Task: estimate the WC result for a sheet of HfTe3.
Answer: theoretical VBM–CBM gap 0.00 eV